DFT results

compound, symmetry, theory, result
monoclinic Li₂USn₃Se₆, C2/m, HSE06, computed direct band gap 1.52 eV
monoclinic Al(SH)S, Pm, HSE06, computed direct band gap 4.85 eV; computed band gap with SOC 4.63 eV
CsTaCl6, C2/c, HSE06, computed direct band gap 4.05 eV; computed band gap with SOC 3.95 eV; computed smallest same-k valence-to-conduction gap with SOC 3.97 eV
trigonal GdYO₂S, P3m1, HSE06, computed direct band gap 4.30 eV